Simulation summary

We ran HSE12 on a neutral La vacancy (VLa) (site 1 of 2) in orthorhombic La-Zn-Al compound LaZnAl (Imm2) (simulation box of 24 atoms) (remark: doubtful: the average over energy may be far from the value at the Fermi level itself, and can even change the other way) and found that its electronic DOS in a window of about ±0.4 eV centered on the Fermi energy is 0.348 states/eV per atom.

We ran HSE06 on tetragonal Sn$_2$Ca$_2$AsP(110) (P4mm) (5.9 Å thin film) (remark: doubtful) and found that its electronic DOS in a window of about ±0.2 eV centered on the Fermi energy is 0.338 states/eV per atom.

When trigonal sodium lithium zinc telluride (NaLiZnTe$_2$) (P3m1) is calculated with PET-MAD-S 1.6 (machine-learned potential), the formation energy is -0.9 eV per atom.

When a (101) slab of tetragonal hafnium iron silicide (Hf$_4$FeSi) (P4/mcc) (8.2 Å thin film) is calculated with r2SCAN, the surface energy per unit area is 2.1 J/m^2.

When hexagonal Zr-Co-Al-Sn compound Zr$_3$CoAl$_3$Sn$_2$ (P$\bar{6}$2m) is calculated with HSE06, the calculated band gap is 0.0 eV.

We ran PBEsol on Zn2WMoN4 (P-6m2) and found that its Hill shear modulus is 115.6 GPa, its VRH Young's modulus is 305.0 GPa, its single-crystal elastic constant C11 is 551.1 GPa, its single-crystal elastic constant C12 is 204.3 GPa and its single-crystal elastic constant C13 is 137.6 GPa.

We ran PBEsol on orthorhombic Cd$_3$Mg$_2$STe$_4$(100) (Imm2) (9.0 Å thin film) and found that its calculated E$_g$^dir is 1.948 eV.

When Na2MoCl6 (P-31m) is calculated with r2SCAN, the formation energy is -1.5 eV per atom. Experimentally, Na2MoCl6 (phase not stated) has a formation enthalpy of -1376 kJ/mol (single crystal, 298 K).

We ran r2SCAN on a neutral La vacancy (VLa) in tetragonal La$_4$Ba$_2$As$_3$N$_2$ (I4/mmm) (33 atoms per supercell, pure elements as reference) and found that its E$_{form}$ is 1.9 eV.

When a Bi dopant on a Pt site in BaK$_{2}$O$_{4}$Pt (No. 119) (1 in 4) is calculated with PBEsol (remark: doubtful: two programs disagree under PBEsol), the substitutional energy is -0.1 eV.

When orthorhombic tantalum tungsten oxide (TaWO$_4$) (Pmn2$_1$) is calculated with HSE12s+SOC, the electronic DOS in a window of about ±0.4 eV centered on the Fermi energy is 0.193 states/eV per atom.

We ran MACE-MPA-0+D3(BJ) (machine-learned potential) on a (11$\bar{2}$0) slab of rhombohedral indium gallium phosphide (InGa$_4$P$_5$) (R3m) (5.9 Å thin film) and found that its surface energy per unit area is 0.9 J/m^2.

We ran BEEF-vdW on Ba2CaTi3F18 (Immm) (remark: doubtful: it includes the strain energy of another functional's geometry) and found that its excess enthalpy over a mechanical mixture of Fm$\bar{3}$m BaTiF$_6$ and Fm$\bar{3}$m CaTiF$_6$ is 11.94 meV per atom.

When monoclinic AgCuSi$_4$P$_6$ (Cm) is calculated with PBEsol, the Hill shear modulus is 48.09 GPa, the VRH Young's modulus is 124.3 GPa, the maximum zone-centre vibrational frequency of the computational cell is 520.8 cm-1, the excess enthalpy over a mechanical mixture of Imm2 CuSi$_2$P$_3$ and Imm2 AgSi$_2$P$_3$ is 7.262 meV per atom, the ν (Hill average) is 0.292 and the v$_L$ (polycrystal) is 6.809 km/s.

When a (001) slab of orthorhombic CdTe (cadmium(II) telluride) (Pnma) (15.3 Å thin film) is calculated with PBEsol+D3(BJ) (remark: doubtful: it includes the strain energy of another functional's geometry), the surface energy per unit area is 0.4 J/m^2.

When rhombohedral indium aluminum phosphide (In$_4$Al$_3$P$_7$) (R3m) is calculated with PBEsol, the calculated largest energy gap near the Fermi level is 0.989 eV and the calculated E$_{gap}$ (HOMO-LUMO) is 0.989 eV.